DFT results

Calculations on a missing tantalum atom next to a boron interstitial (V_Ta–B_i) in tantalum disilicide (space group P6222) (in a hole beside the vacant site) with PBEsol (remark: not checked against measurements) yield a formation energy relative to that of off-center B on Ta's site of -0.60 eV, a ΔEf relative to the most stable B site (Ta-rich limit set by E_f = 0 for a native defect) of 4.95 eV, a ΔEf relative to the most stable B site (Si-rich limit set by E_f = 0 for a native defect) of 0.00 eV and a formation energy above that of the most favorable B site, for chemical potentials at the middle of their allowed range of 1.84 eV.